formula & system & theory & remark & activation energy (E$_a$) relative to the adsorbed reactant state [eV] \\
\hline
reaction Ru(PhEt)(chd)* → Ru(cyclo[C(CH2CH2)CHCHCHCHCH])(chd)* + H* on Ru(10-15) precovered with 1.2 PhEt per nm² & 1.69 nm² cell, PhEt: ethylbenzene, chd: 1,3-cyclohexadiene & RPBE//rev-vdW-DF2 & an adsorbate's ring lies on the surface, and has nearly left its metal & 1.21 \\
surface reaction CH$_2$NCH* → CH$_2$NC* + H* over η2-CuAl(001) (Al/Cu termination, b < c < a setting) & - & r2SCAN+rVV10//rev-vdW-DF2 & the same calculation in rev-vdW-DF2 missed its lab check & 1.56 \\